crystal	space group	case	theory	remark	result
Ag2ZnSnS4 (AZTS)	I-4, #82	-	HSE06	-	calculated bandgap 1.64 eV
NaLuF4 (sodium lutetium tetrafluoride)	P21/m, #11	-	r²SCAN	-	E_form -3.86 eV atom⁻¹
Sn2SbTe2	Pmn21	-	r2SCAN+rVV10	-	bulk modulus K 36 GPa
Ba6 O8 Th1	Fm-3m, #225	-	r²SCAN	-	bulk modulus K 72 GPa
Br16 Cd3 Zn5	P2/m, #10	(110) surface	r2SCAN+rVV10	-	surface energy σ 0.23 J m⁻²
ZrNbSn	I4/mmm	-	r²SCAN	-	D_calc 7.89 g/cc; energy relative to the most stable decomposition products -10 meV per atom; cohesive energy per atom 5.59 eV atom⁻¹; density of states at the Fermi energy 0.50 per eV per atom
Cd6 I3 In1 Sb4	R3, #146	-	r2SCAN+rVV10	-	energy relative to the most stable decomposition products 34 meV per atom
Sr2SiO4 (distrontium silicate)	Pnma, #62	-	r2SCAN, Reuss's bound at 300 K	-	bulk modulus (Reuss bound) at 300 K calculated with r²SCAN 77.1 GPa
C2 Ge1 Si1	Pmc21, #26	-	r²SCAN	-	E_form 0.04 eV atom⁻¹
Cu2Se (dicopper selenide)	Pca21, #29	wavelength: 980, thickness: 1500, diameter: 20, bias: 2, gap: HSE06, bands: hse06, electron mobility: 400	AMSET (on HSE06's bands)	with an input set by hand	μ_h (photodiode) 145.0 cm²/Vs
LiRh2As	Fm-3m	-	r²SCAN	-	D_calc 9.41 g/cc; energy relative to the most stable decomposition products -36 meV per atom; cohesive energy per atom 4.40 eV atom⁻¹; density of states at the Fermi energy 0.35 per eV per atom
Cr4 Si5 Ta2	Ibam, #72	-	PBEsol	-	bulk modulus K 234 GPa